DFT results

At the HSE06 + one-dimensional multiphonon theory level, the Si vacancy next to an O-on-C substitution in 4H-SiC in #186 (C_h–Si_k site pair, total magnetization 2 μ_B (q = 0) and 1 μ_B (q = -1)) (remark: other routes probably dominate; such values missed their lab check badly, and real capture can be far faster) shows a hole trapping cross-section at 300 K, direct multiphonon mechanism, trap charge -1 before capture of 1.2e-23 cm², a hole trapping cross-section at 150 K, direct multiphonon mechanism, trap charge -1 before capture of 1.3e-23 cm², a hole trapping cross-section at 450 K, direct multiphonon mechanism, trap charge -1 before capture of 2.4e-23 cm², a direct multiphonon rate coefficient for hole capture at T = 300 K into the defect with initial charge q = -1 of 1.1e-16 cm³/s and a local Arrhenius activation energy of the cross-section for capturing a hole at charge -1, near 300 K of 0.02 eV.
According to DFT (LDA), wurtzite GaN with 12.5% Zn and 4.17% Mo on the cation sublattice (σ = 0, monodomain, single SQS configuration, Ga40Zn6Mo2N48) (remark: the same calculation in r2SCAN+rVV10 missed its lab check; the gap is narrow, which makes responses unsure) has a piezoelectric coefficient d33 of 3.5 pm/V, a piezoelectric coefficient d31 of -1.8 pm/V, a piezoelectric coefficient d15 of -3.1 pm/V and a d33,f (clamped film, along c) of 2.51 pm/V.
According to PBEsol on rescaled r²SCAN geometries, P trapped at a vacancy in Ru in P63/mmc (remark: not checked against measurements; the small cell strains the interstitial, raising its energy) has a log₁₀(N_vac/N_host) for a trapped P fraction of 0.5 at T = 100 °C of -88.4, a log₁₀(N_vac/N_host) for a trapped P fraction of 0.5 at T = 400 °C of -49.8 and a log₁₀(N_vac/N_host) for a trapped P fraction of 0.5 at T = 800 °C of -31.9.
According to transition-state theory on optB88-vdW//r²SCAN+rVV10, MoCl5 adsorbed on a full inhibitor layer of (dimethylamino)trimethylsilane (bound by SiMe3(NMe2) → SiC3H9* + C2H6N*; 0.8 per nm²) on bare a-HfO2 (lateral cell area: 1.19 nm²) (remark: not checked against measurements; one patch of a glass that a learned potential made; with estimated vibrations) has an activation energy of non-dissociative desorption at 400 °C (Arrhenius) of 2.87 eV, a log10 of the first-order rate constant for molecular desorption in s⁻¹ at 250 °C of -10.9, a log10 of the first-order rate constant for molecular desorption in s⁻¹ at 400 °C of -4.7 and a log10 of the first-order rate constant for molecular desorption in s⁻¹ at 550 °C of -0.8.
According to rev-vdW-DF2, the band of the Ga-O stretch of OH bonded to Ga (mixed with the antisymmetric Ga-O stretch of OH bonded to two Ga; the 2nd highest in wavenumber of 3 such; 2 modes per cell) on hydroxylated β-Ga2O3(010) (5.8 terminal OH/nm², 5.8 bridging OH/nm²) (lateral cell size 1.4 nm²) has an average bond length for the stretching mode of 1.888 Å.
At the HSE06-D3(BJ)//r²SCAN+rVV10 level, the etch step PF3(g) → F (on 1 Ge) + PF2 (on 1 Ge) (PF3 breaking its P-F bond) on p(2×2) buckled-dimer reconstruction of clean Ge(100) (periodic slab with a lateral area of 1.28 nm²) (remark: its k-points omit Γ, so the gap may be too wide) shows a computed HOMO–LUMO gap of the thin slab before the step, including surface states of 0.75 eV, a vacuum-referenced highest occupied eigenvalue of the slab prior to the step of -5.08 eV, an energy of the lowest unoccupied state of the initial slab, referenced to vacuum of -4.33 eV, a computed transition-state bandgap of the thin slab with surface states of 0.83 eV and a computed band gap of the thin slab with adsorbed products, including surface states of 0.79 eV.
According to PBE0-D3(BJ)//ωB97X-D3(BJ), the gas-phase dissociative electron attachment e⁻ + Mo(allyl)(CO) → Mo(CO) + allyl⁻ (remark: not checked against measurements; a ground state's spin is unsure) has a thermochemical threshold at 0 K of 2.46 eV.
At the DFT-r2SCAN level, a free-standing (111) slab, 5.07 nm thick, of Al in #225 (22 monolayers) (remark: this method missed its lab check on elements' work functions) shows a work function of 4.10 eV.
According to r²SCAN + T-matrix and Boltzmann transport, an As-on-In substitution in ZB InP (1 × 10²⁰ neutral defects per cubic centimeter) (remark: this method missed its lab check) has a lattice thermal conductivity at 300 K with a boundary scattering length of 20 nm of 3.49 W m⁻¹ K⁻¹, a lattice thermal conductivity at 300 K with a boundary scattering length of 100 nm of 6.61 W m⁻¹ K⁻¹ and a lattice thermal conductivity at 300 K with a boundary scattering length of 1000 nm of 10.3 W m⁻¹ K⁻¹.
According to ωB97M-V//ωB97X-D3(BJ), gaseous AuCl(PH3) (name: chloro(phosphine)gold) (remark: the ion may have a lower form) has an RMS radius of the excess-electron orbital in the relaxed anion of 2.6 Å.
At the transition-state theory on PBEsol with r²SCAN+rVV10's prefactor level, a single Ir adatom at an A-type step on Ir(111) with 50% Sn in the edge row, at every other site (remark: the same calculation in r2SCAN+rVV10 missed its lab check on barriers; the adatom is metastable, as it's lower once it enters or rearranges the surface; the added element's arrangement is assumed) shows a hop-over (roll-over) step-descent rate per path at 25 °C of 1e-05 s⁻¹, a hop-over (roll-over) step-descent rate per path at 100 °C of 0.033 s⁻¹, a hop-over (roll-over) step-descent rate per path at 250 °C of 330 s⁻¹ and a hop-over (roll-over) step-descent rate per path at 400 °C of 55000 s⁻¹.
At the ωB97M-V//r²SCAN+rVV10 level, the reaction O-Hf(C5H5)(NMe2)2* + H2O → O-Hf(C5H5)(NMe2)(OH)* + HNMe2 (co-reactant's ligand exchange; following O-H* + HfCp(NMe2)3 → O-Hf(C5H5)(NMe2)2* + HNMe2; the grafted Hf is bonded to one O of the surface) on silanol-terminated SiO2(101) in the α-cristobalite structure, αOH = 4.9 OH/nm² (single silanols only) (1.63 nm² slab cell) (remark: not checked against measurements) shows an adsorption energy before reaction, E(adsorbed) − E(separated) of -0.70 eV, a reaction energy ΔE, separated reactants → separated products of -0.66 eV, an energy of the adsorbed products relative to the separated reactants, before desorption of -1.05 eV and a product desorption energy of 0.39 eV.
At the r²SCAN + T-matrix and Boltzmann transport level, an interstitial Al atom in cubic GaAs (charge state +1, free-carrier scattering neglected) (remark: this method missed its lab check on dopants that give free carriers; the defect's scattering is probably a little low) shows a lattice contribution to the thermal conductivity at 300 K with 1 × 10¹⁷ defects per cm³ of 42.5 W m⁻¹ K⁻¹, a κph (T = 300 K, n_def = 1 × 10¹⁸ cm⁻³) of 41.8 W m⁻¹ K⁻¹, a phonon contribution to the thermal conductivity at 300 K with 1 × 10¹⁹ defects per cm³ of 37.0 W m⁻¹ K⁻¹, a phononic thermal conductivity at 300 K with 1 × 10²⁰ defects per cubic centimeter of 22.5 W m⁻¹ K⁻¹ and a lattice part of the thermal conductivity at 300 K with 1 × 10²¹ defects per cm³ of 9.78 W m⁻¹ K⁻¹.
According to scalar-relativistic PBE0, an isolated pair of neutral Cl and Mn atoms (lowest electronic state found, classical scattering by the repulsive part of the potential, by centre-of-mass energy) (remark: not checked against measurements) has a transport cross section at 100 eV of 3.08 Å², a transport cross section at 300 eV of 1.82 Å², a transport cross section at 1000 eV of 0.922 Å² and a transport cross section at 3000 eV of 0.428 Å².
According to transition-state theory on r²SCAN+rVV10, the reaction Al-O + H2O → Al-OH + H-O of one molecule with one Al-O bond in non-crystalline Al3O3N (one 1.74 Å Al-O bond singled out for a low TS, attacked Al center bearing 3 O and 1 N, outgoing O attached to 3 Al with its other bonds 117° and 126° from the one that breaks) (remark: not checked against measurements; a learned potential made the glass; other bonds change too; may be several orders of magnitude too high; the search is unsure in glasses with a metal; the attacked bond doesn't fully break; no tunnelling or back reaction) has a decadic logarithm of the rate in s⁻¹, normalised per bond, with the dissolved molecules in equilibrium with 1 bar of gas at 25 °C of 0.3.
At the r²SCAN+rVV10 level, the reaction I(g) → I(surface) on I-covered Cu(111) at a coverage of 4.6 I atoms/nm², starting from the clean surface (lateral cell area of 0.66 nm²) (remark: this method missed its lab check) shows an average reaction energy from zero to this coverage of -3.12 eV.